Computed values

Ir1 O12 Y6 (space group R-3) by DFT-PBEsol → magnetic moment 0.16 μB per atom
Mn1 Ru2 Zn1 (space group Fm-3m) by r²SCAN+SOC (remark: not the ground state; doubtful) → magnetic moment 0.50 μB per atom